Calculated properties

When lanthanum copper oxysulfide (#129) (geometry optimized with r2SCAN) is calculated with G0W0@r²SCAN, plus r²SCAN's shift by spin-orbit coupling, the calculated direct gap Eg^dir is 3.09 eV. Measurements on it find a band gap of 3.14 eV (tetragonal, direct).
We ran r²SCAN with HSE06 band edges on the Al_{Ge} defect in Bi₂Ge₃O₉ (#176) (in the growth limit that most favours this defect) and found that its formation energy at the VBM for charge state 0 is 1.81 eV and its formation energy at the VBM for charge state -1 is 2.74 eV.
When Ba₂Te₃ (#2) is calculated with r²SCAN+rVV10 shifted to the HSE06 gap, the index of refraction at 589 nm is 4.04.
We ran r²SCAN+U on manganese iron cyclotetraphosphate (#15) (300 K) and found that its polycrystalline lattice thermal conductivity (100 nm grain size) is 1.3 W m-1 K-1 and its specific-heat-weighted anharmonic phonon linewidth in percent of frequency is 2.9.
We ran r²SCAN+SOC on La3CuSnS7 (P63) and found that its undoped Seebeck coefficient at 900 K is -693 μV/K.
When electrons in KLaFe(CN)6 (P-31c) is calculated with r²SCAN+SOC (remark: The electrons are so heavy that they may hop rather than move in bands, which the calculation assumes), the peak thermoelectric power factor per relaxation time at 300 K is 0.69 ×10¹⁰ W/(m K² s), the peak thermoelectric power factor per relaxation time at 600 K is 0.48 ×10¹⁰ W/(m K² s) and the peak thermoelectric power factor per relaxation time at 900 K is 0.52 ×10¹⁰ W/(m K² s).
When the Eu_{Zn} defect in sphalerite (zinc sulfide) (in the growth limit that most favours this defect) is calculated with r²SCAN with HSE06 band edges, the E_form (EF at midgap) is 1.80 eV.
We ran DFT (r2SCAN) on NbRh₄Pt₄ (#139) and found that its principal EFG component Vzz at the Pt site is -2.96 ×10²¹ V/m² and its asymmetry parameter η of the Pt EFG tensor is 0.06.
We ran DFT (r2SCAN) on FeCoSi (#164) and found that its nearest-neighbour bond length d(Co–Si) is 2.38 angstrom, its nearest-neighbour bond length d(Fe–Co) is 2.40 angstrom and its nearest-neighbour bond length d(Fe–Si) is 2.41 angstrom.
We ran r²SCAN+SOC on FeNiPdPt (#119) and found that its iron orbital moment m_orb for S ∥ c is 0.077 μ_B, its palladium orbital moment m_orb for S ∥ c is 0.003 μ_B, its platinum orbital moment m_orb for S ∥ c is 0.127 μ_B, its iron orbital moment m_orb for S ∥ a is 0.079 μ_B and its nickel orbital moment m_orb for S ∥ a is 0.053 μ_B.
We ran r²SCAN+rVV10 on CuAuTe₂ (#12) and found that its principal EFG component Vzz at the Au site is -34.2 ×10²¹ V/m² and its asymmetry parameter η of the Au EFG tensor is 0.05.
When CaLa₂Ni₂Pt₇ (#166) is calculated with DFT (r2SCAN), the modulus of the lanthanum nuclear quadrupole coupling e²Qq/h is 1.88 MHz and the frequency of the uppermost La NQR line is 0.404 MHz.
We ran r²SCAN+rVV10 on Sb(0001) bonded to fluorite-structured PbF₂(111) and found that its interlayer distance at the interface is 2.82 angstrom.
We ran r²SCAN+SOC on Mo₂Ni₃Si (#194) and found that its magnetocrystalline anisotropy constant is -0.38 MJ/m³.
When Ta₂C(011̄1) on SiO₂(100) [I4̄2d] is calculated with r²SCAN+rVV10 (remark: this method failed a lab check: work of separation), the work of separation per unit area is 1.58 J m⁻².
We ran DFT (r2SCAN) on BiIrS2 (R-3m) and found that its principal EFG component Vzz at the Ir site is 13.9 ×10²¹ V/m² and its asymmetry parameter η of the Ir EFG tensor is 0.00.
When Au-197 Mossbauer data on BaGdAuS₃ (#63) is calculated with DFT (r2SCAN), the quadrupole splitting ΔEQ of Au is -1.55 mm/s, the principal EFG component Vzz at the Au site is -13.5 ×10²¹ V/m² and the asymmetry parameter η of the Au EFG tensor is 0.74.
We ran DFT (r2SCAN) on the 193Ir Mössbauer spectrum of Sc2IrPd3Ge4 (P-4m2) and found that its quadrupole splitting ΔEQ of Ir is -0.92 mm/s, its principal EFG component Vzz at the Ir site is -5.94 ×10²¹ V/m² and its asymmetry parameter η of the Ir EFG tensor is 0.00.
We ran r²SCAN+rVV10 on Cs₂HgCdCl₆ (#225) and found that its principal EFG component Vzz at the Hg site is 0.00 ×10²¹ V/m² and its principal EFG component Vzz at the Cd site is 0.00 ×10²¹ V/m².
We ran DFT (r2SCAN) on SrLa₂Ru (#166) and found that its plasma energy ħω_p is 1.64 eV, its root-mean-square Fermi velocity is 2.71 ×10⁵ m/s, its figure of merit ρ0λ is 52.7 ×10⁻¹⁶ Ω m², its lowest free-carrier plasma energy is 1.60 eV, its maximum Drude plasma frequency is 1.73 eV and its resistivity scaling figure of merit ρλ for the best axis is 47.9 ×10⁻¹⁶ Ω m².
We ran r²SCAN+rVV10 on SrAg2SnSe2S2 (C2) and found that its Ag root mean square displacement (1D RMSD) at 298 K is 0.166 angstrom, its Sr root mean square displacement (1D RMSD) at 298 K is 0.141 angstrom, its Sn root mean square displacement (1D RMSD) at 298 K is 0.109 angstrom, its Se root mean square displacement (1D RMSD) at 298 K is 0.122 angstrom and its S root mean square displacement (1D RMSD) at 298 K is 0.127 angstrom.
We ran r²SCAN+rVV10 on Rb₂Hg₂PdBr₄Cl₄ (#12) and found that its principal EFG component Vzz at the Hg site is -47.9 ×10²¹ V/m² and its asymmetry parameter η of the Hg EFG tensor is 0.26.
We ran r²SCAN with HSE06 band edges on the Mn_{Zn} defect in ordered ZnSe₀.₅S₀.₅ (#160) (3a (0, 0, 0), allowed μi giving the lowest defect ΔHf) and found that its E_form (EF at midgap) is 0.27 eV.
We ran r²SCAN+SOC on Zr₆MoCo₅ (#65) and found that its magnetocrystalline anisotropy constant is 0.0030 MJ/m³ and its magnetocrystalline anisotropy energy is 0.0007 meV per magnetic atom.